Formula & Space group & Case & Method & Remark & Result & lab value \\
\hline
Al4 As1 P3 & R-3m, No. 166 & - & hybrid DFT (HSE06) & without LO-TO splitting & maximum zone-center phonon frequency (no LO-TO splitting) 388 cm-1 & - \\
C3 Si2 Ta1 & P3m1, No. 156 & - & DFT (PBEsol) & - & formation enthalpy 0.0 eV/atom & - \\
RbAuSeTe2 & C2/c & - & hybrid DFT (HSE06) & - & atomic volume 37 Å³/atom & - \\
Au5 Ni1 & P4/mmm, No. 123 & - & hybrid DFT (HSE06) & without LO-TO splitting & maximum zone-center phonon frequency (no LO-TO splitting) 211 cm-1 & - \\
4H-silicon carbide & - & at 5 gigapascals & DFT (PBEsol) & - & lowest zone-center optical phonon frequency (negative if imaginary) 188.4 cm-1; average lattice thermal conductivity at 300 K 485.4 W/m-K; 300 K lattice thermal conductivity (LTC) transverse to the c axis 518.4 W/m-K; c-axis component of the lattice thermal conductivity tensor at 300 K 419.6 W/m-K; directionally averaged lattice thermal conductivity at 300 K without isotope scattering 553.2 W/m-K & SiC (4H, P63mc): thermal conductivity 4.8 W/(cm K) (single crystal, 5e+15 carriers per cm³, in the basal plane, 298 K, n-type, steady-state temperature difference); SiC (4H, P63mc) at ambient pressure: thermal conductivity 4.9 W/(cm K) (298 K, high purity), thermal conductivity 345 W/(m K) (single crystal, along c, 300 K, semi-insulating) \\
AcScSeO6 & P312 & on the lattice of AcScTeO6 & DFT (PBEsol) & - & lowest zone-center optical phonon frequency (negative if imaginary) 94.37 cm-1; mean electronic dielectric constant ε$_∞$ 4.206; mean long-wavelength refractive index 2.051; birefringence Δn (n$_e$ − n$_o$) -0.151 & - \\
Ag2 Ba2 Br2 Se1 Te1 & P4mm, No. 99 & - & hybrid DFT (HSE06) & - & atomic volume 30 Å³/atom & - \\
ZrAlGa2 & P4/mmm & - & SevenNet-l3i5 (machine-learned potential) & - & bulk modulus K 97 GPa & - \\
Al1 Ga1 S6 Zn3 & R3m, No. 160 & - & HISS & - & m$_e$* 0.29 m0 & - \\
Pb2 Si3 Sn3 & Amm2, No. 38 & - & mBEEF & - & D(E) averaged from about 0.2 eV below to about 0.2 eV above E$_F$ 0.095 states/eV per atom & - \\
vanadyl phosphate & P4/nmm, No. 129 & - & HSE06+D3 & - & calculated E$_g$ 3.1 eV & - \\
BeCd3Se4 & I-42m & on the lattice of BeZn3Se4 & hybrid DFT (HSE06) & - & calculated E$_g$ 2.5 eV & - \\
Ga4 In1 P3 Sb2 & R3m, No. 160 & +3% equibiaxial strain in (0001) & PET-OMAD-S+D3(BJ) (machine-learned potential) & - & energy difference ΔE with respect to the unstrained lattice 16.81 meV atom⁻¹; average of the two in-plane principal stresses (tension taken as positive) 3.647 GPa & - \\
Cu1 Ga1 Sn1 & P4/nmm, No. 129 & - & optB86b-vdW & - & formation enthalpy 0.0 eV/atom & - \\
Cd1 Cu1 In1 Mg1 Se4 & Cm, No. 8 & - & SG4 & - & largest normal-mode wavenumber at the simulation cell's Brillouin-zone center 304.5 cm-1; energy of mixing ΔE$_{mix}$ (reference states: Mg$_2$CuInSe$_4$ and Cd$_2$CuInSe$_4$, both in space group Cm) 0.170 meV atom⁻¹ & - \\
B1 Ga5 P6 & Pmm2, No. 25 & - & PET-OMAD-S+D3(BJ) (machine-learned potential) & - & isotropic shear modulus μ (Hill approximation) 51.98 GPa; Young's modulus (Voigt–Reuss–Hill average) 131.4 GPa; ν (Hill average) 0.264; Vickers hardness (empirical model) 7.848 GPa; polycrystalline P-wave velocity 6.205 km s⁻¹; polycrystalline shear wave velocity 3.514 km s⁻¹ & - \\